- Ta$_2$Mo$_3$S$_5$Se$_5$ (P1), Bi$_{Mo}$ defect (next to 4 S and 2 Se), site fraction 1/6: DFT-HSE06 (remark: doubtful: it includes the strain energy of another functional's geometry) substitution energy 4.9 eV
- MoAl5 (P6322), In substituting for Al (site 2 of 3), 1 in 30: PET-OMat-S (machine-learned potential) substitution energy 1.3 eV
- FePd$_5$Sb (P4/mmm), Os$_{Fe}$ defect, site fraction 1/4: mBEEF (remark: doubtful: it includes the strain energy of another functional's geometry) substitution energy 2.7 eV
- Fe$_3$ZnSb$_8$ (P2/m), Si$_{Sb}$ defect (site 2 of 4), site fraction 1/16: DFT-r2SCAN (remark: doubtful) substitution energy 0.7 eV